DFT results

Within HSE06-D3(BJ) on r2SCAN+rVV10 geometries, one H2 molecule on free-standing graphene with a Stone-Wales defect (remark: r2SCAN+rVV10 missed its lab check on the few such cases measured) is found to have an adsorption energy at the physisorption minimum (negative for binding) of -0.054 eV.
Within ωB97M-V//r2SCAN+rVV10, AlMe2Cl adsorbed on bare anatase TiO2(101) (coverage 0.86 per nm², intact) (remark: not checked against measurements) is found to have an adsorption energy relative to half a free dimethylaluminium chloride molecule, [AlMe2Cl]2 of -1.43 eV.
bare m-ZrO2(001) with adsorbed AlCl3 (molecularly adsorbed at 0.93 per nm²) was studied in RPBE-D3//r2SCAN+rVV10 (remark: not checked against measurements; the surface is metastable, as it has a lower form; at best metastable, as a reacted form is lower in r2SCAN+rVV10), where its adsorption energy relative to ½ Al2Cl6 equals -2.01 eV.
Within rev-vdW-DF2//r2SCAN+rVV10, the reaction GaCH3(g) → GaCH3* (adsorption of a growth species) on H-covered AlN(0001) (H on three top atoms in four, 1.00 nm² cell) (remark: not checked against measurements) is found to have an energy of adsorption (negative when energetically favourable) of -2.53 eV.
Within HSE06-D3//r2SCAN+rVV10, AlMe2Cl adsorbed on dried amorphous SiO2, with strained, exposed Si and 1.4 free OH per nm² (coverage 0.69 per nm², intact) (remark: the same calculation in r2SCAN+rVV10 missed its lab check; one small patch, and a learned potential made the glass; the surface is metastable, as it has a lower form; at best metastable, as a reacted form is lower in r2SCAN+rVV10) is found to have an adsorption energy relative to half a free dimethylaluminium chloride molecule, [AlMe2Cl]2 of -1.12 eV.
The reaction P2(g) → P2* (adsorption of a growth species) on clean GaAs(001)-(2×4)β2 (2.55 nm² supercell) was studied in HSE06-D3(BJ)//r2SCAN+rVV10 (remark: not checked against measurements), where its energy of adsorption (negative when energetically favourable) equals -1.50 eV.
Al(CH3)2Cl/MgO(100) (clean surface) (molecularly adsorbed at 0.71 per nm²) was studied in HSE06-D3//r2SCAN+rVV10 (remark: not checked against measurements), where its adsorption energy relative to half a free dimethylaluminium chloride molecule, [AlMe2Cl]2 equals -1.90 eV.
atomic N on the Al-terminated RuAl(100) surface (1.4 N atoms/nm², most stable site) was studied in rev-vdW-DF2 (remark: this method missed its lab check on pure metals), where its Ead of N with μ_N = E(NH3) − (3/2) E(H2) (gas-phase molecules, negative if exothermic) equals 0.16 eV.
Within ωB97M-V//r2SCAN+rVV10, AlCl3 adsorbed on bare InP(110) (coverage 0.68 per nm², intact) (remark: the same calculation in r2SCAN+rVV10 missed its lab check) is found to have an adsorption energy relative to ½ Al2Cl6 of -1.74 eV.
atomic H on the Ni-terminated δ-Ni2Si(100) surface (axes b < a < c, 1.9 H atoms/nm², most stable site) was studied in BEEF-vdW on rescaled rev-vdW-DF2 geometries (remark: the same calculation in rev-vdW-DF2 missed its lab check on pure metals; the clean slab may be magnetic), where its ΔE_H = E(H*) − E(*) − ½ E(H2, gas) equals -0.13 eV.
O/IrAl(110) (Al–Ir-terminated surface) (oxygen in the energetically favored site, area density 2.0 nm⁻²) was studied in BEEF-vdW on rescaled rev-vdW-DF2 geometries (remark: the same calculation in rev-vdW-DF2 missed its lab check on pure metals), where its adsorption energy of O relative to H2O(g) − H2(g) (negative = exothermic) equals -0.32 eV.
Within rev-vdW-DF2//r2SCAN+rVV10, AlMe2Cl adsorbed on chlorinated α-Al2O3(0001), with 5.1 terminal Cl and 5.1 bridging OH per nm² (molecularly adsorbed at 0.73 per nm²) (remark: not checked against measurements) is found to have an adsorption energy relative to half a free dimethylaluminium chloride molecule, [AlMe2Cl]2 of -0.06 eV.